{"compound": "amorphous InGaZnO4 of low density (5.53 g/cm³)", "system": "O atom (neighbours Zn at 1.95 Å (which has 5 O), Zn at 1.99 Å (4 O), Zn at 2.15 Å (4 O), In at 2.15 Å (6 O); 3.72 Å from the defect) at an O vacancy holding one H (charge -1; as H on metal; the missing O was bonded to 1 In, 1 Ga and 2 Zn; nearest metals Ga at 1.9 Å, Zn at 2.0 Å, In at 2.2 Å, Zn at 2.7 Å and Ga at 3.5 Å)", "method": "r2SCAN", "remark": "such values missed their lab check; a learned potential made the glass; it may ionize in a larger cell; metals trap two of the electrons, and in HSE06 such forms are almost never as stable as charge +1; the sign means little, as η is near 1", "C_Q(¹⁷O) [MHz]": 1.78, "electric field gradient asymmetry parameter": 0.82}